{"compound": "BeZnSe2", "space_group": "R-3m", "method": "SevenNet-l3i5 (machine-learned potential)", "remark": "without LO-TO splitting", "highest Γ-point phonon frequency [cm^-1]": 313}
{"compound": "ZnAgZr2", "space_group": "P4/mmm", "method": "HSE12s", "average volume per atom [A^3/atom]": 19}
{"compound": "GaRbC2O6", "space_group": "R-3", "method": "DFT (PBEsol)", "remark": "without LO-TO splitting", "highest Γ-point phonon frequency [cm^-1]": 1402}
{"compound": "CuGeAsTe", "space_group": "R3m", "method": "hybrid DFT (HSE06)", "average volume per atom [A^3/atom]": 25}
{"compound": "AuPd2Sc3", "space_group": "P4/mmm", "method": "MACE-MPA-0 (machine-learned potential)", "stiffness matrix element C44 [GPa]": 40.12, "ν_H": 0.338, "longitudinal wave velocity of the polycrystalline aggregate [km s⁻¹]": 4.115, "aggregate shear-wave velocity V_S [km s⁻¹]": 2.038, "Debye temperature derived from elastic moduli [K]": 256.5}
{"compound": "SnSrSb2O8", "space_group": "C2/m", "method": "GW (G0W0@r²SCAN)", "computed energy gap [eV]": 3.9}
{"compound": "Zn5CdSe3Te3", "space_group": "P3m1", "method": "SG4", "average volume per atom [A^3/atom]": 26}
{"compound": "Ti2Ba3Te6", "space_group": "I4/mmm", "method": "MACE-MPA-0 (machine-learned potential)", "compression modulus [GPa]": 32}
{"compound": "ZnYPS", "space_group": "R-3m", "method": "HSE06+D3(BJ)", "computed energy gap [eV]": 1.6}
{"compound": "In2GaPBi2", "space_group": "P3m1", "method": "DFT (LDA)", "mean density of states in a window of roughly ±0.2 eV centred on E_F [states/eV per atom]": 0.144}
{"compound": "TaRu3RhAl3", "space_group": "Amm2", "method": "DFT (PBEsol)", "frequency of the lowest Γ-point optical mode (negative values denote imaginary frequencies) [cm^-1]": 131.7, "e-ph coupling constant": 0.164, "300 K electron mean free path [nm]": 16.69}
{"compound": "FeCaC", "space_group": "P4/nmm", "method": "hybrid DFT (HSE06)", "computed energy gap [eV]": 0.0}
{"compound": "ZnSnS2", "space_group": "P63mc", "method": "PBE0", "computed direct band gap [eV]": 2.833}
{"compound": "FrAt", "space_group": "Pm-3m", "method": "DFT (PBEsol)", "static dielectric constant": 8}
{"compound": "Ga2InAlS4Se2", "space_group": "P1", "system": "+1.6% uniaxial strain along [010]", "method": "hybrid DFT (HSE06)", "computed direct band gap [eV]": 1.792, "strain energy [meV per atom]": 0.817, "uniaxial stress (tension positive) [GPa]": 0.664}
{"compound": "PbHgAu2Te4", "space_group": "I-42m", "system": "on the lattice of Au2HgGeTe4", "method": "DFT (r2SCAN)", "remark": "without LO-TO splitting", "highest Γ-point phonon frequency [cm^-1]": 161}
{"compound": "CaPdF6", "space_group": "Fm-3m", "system": "+1% biaxial strain in the (111) plane", "method": "vdW-DF-cx", "strain energy [meV per atom]": 0.408, "mean in-plane normal stress in the tension-positive convention [GPa]": 0.312}
{"compound": "La4Pt2Cu3Ag3", "space_group": "Fmm2", "method": "WC", "remark": "doubtful: it includes the strain energy of another functional's geometry", "alloy formation enthalpy from the Pmm2 parent compounds La2PtCu3 and La2PtAg3 [meV per atom]": 20.70}
{"compound": "TiTa3Zr4Ge4", "space_group": "I-42m", "method": "DFT (PBEsol)", "ΔH_f [eV/atom]": -0.7}
{"compound": "Ti2N2O", "space_group": "Fmmm", "method": "MACE-MPA-0 (machine-learned potential)", "average volume per atom [A^3/atom]": 14}
{"compound": "Hg2Cs2Br2ICl3", "space_group": "Pm", "method": "DFT (r2SCAN)", "density [g cm⁻³]": 4.306, "average distance from each atom to its closest neighbor [angstrom]": 2.735, "unit cell dimension a [angstrom]": 7.916, "unit cell dimension b [angstrom]": 6.437, "cell parameter along the c axis [angstrom]": 8.389, "lattice parameter β (conventional cell) [deg]": 107.0}
{"compound": "Al3In3P5Sb", "space_group": "P3m1", "method": "DFT (LDA)", "ΔH_f [eV/atom]": -0.3}
{"compound": "In4LaCa", "space_group": "Imm2", "system": "-1% uniaxial strain along [100]", "method": "DFT (r2SCAN)", "average volume per atom [A^3/atom]": 28}
{"compound": "AlZr6N", "space_group": "R-3", "method": "hybrid DFT (HSE06)", "mean density of states in a window of roughly ±0.2 eV centred on E_F [states/eV per atom]": 0.651}
{"compound": "ZnPdLaGe2", "space_group": "I-4m2", "method": "PET-MAD-S 1.6 (machine-learned potential)", "modulus of rigidity (Hill average) [GPa]": 38.29, "E_Hill [GPa]": 100.1, "stiffness matrix element C11 [GPa]": 151.3, "stiffness matrix element C12 [GPa]": 40.93, "stiffness matrix element C13 [GPa]": 66.36, "stiffness matrix element C33 [GPa]": 127.4}
{"compound": "AlNi2Pd", "space_group": "P4/mmm", "system": "at 7.5 GPa", "method": "hybrid DFT (HSE06)", "mean density of states in a window of roughly ±0.2 eV centred on E_F [states/eV per atom]": 0.228, "electron spin polarization in an energy window around E_F [%]": -0.65, "largest local spin magnetic moment μ_spin [μ_B]": 0.747}
{"compound": "NbTa4N5", "space_group": "P-6m2", "method": "DFT (PBEsol)", "stiffness matrix element C33 [GPa]": 849.3, "stiffness matrix element C44 [GPa]": 251.2, "ν_H": 0.214, "longitudinal wave velocity of the polycrystalline aggregate [km s⁻¹]": 7.092, "aggregate shear-wave velocity V_S [km s⁻¹]": 4.277, "Debye temperature derived from elastic moduli [K]": 640.3}
{"compound": "Nb2O5", "space_group": "Pmmn", "method": "optB88-vdW", "computed direct band gap [eV]": 2.878, "observed": "Nb2O5 (orthorhombic, Pbam): band gap = 3.5 eV"}
{"compound": "MoSrS4", "space_group": "I41/a", "method": "DFT (r2SCAN)", "computed energy gap [eV]": 1.0}
{"compound": "BiCa4Te2Br", "space_group": "I4/mmm", "system": "at 1.5 GPa", "method": "PBEsol0", "computed energy gap [eV]": 2.2}
{"compound": "MgSrSe4", "space_group": "I222", "method": "DFT (PBEsol)", "static dielectric constant": 14}
{"compound": "Sn2NiCo", "space_group": "P-3m1", "method": "DFT (r2SCAN)", "mean density of states in a window of roughly ±0.2 eV centred on E_F [states/eV per atom]": 0.581, "avg. Fermi velocity v_F [10⁵ m/s]": 5.904, "orientationally averaged unscreened plasma frequency [eV]": 6.096, "unscreened plasma energy in the basal plane [eV]": 6.728, "free-carrier plasma energy in the c direction [eV]": 4.577, "directionally averaged resistivity–mean free path product [10⁻¹⁶ Ω m²]": 8.739}